Calculated properties

We ran DFT-r2SCAN on the (100) surface of Mg7Sn in I4/mmm (11.2 Å film) and found that its surface energy per unit area is 0.76 J/m^2.

When a (110) slab of rutile MoO$_{2}$ in P4$_{2}$/mnm (13.1-Å-thick slab) is calculated with DFT-HSE06 (remark: doubtful: it includes the strain energy of another functional's geometry), the surface energy per unit area is 1.26 J/m^2.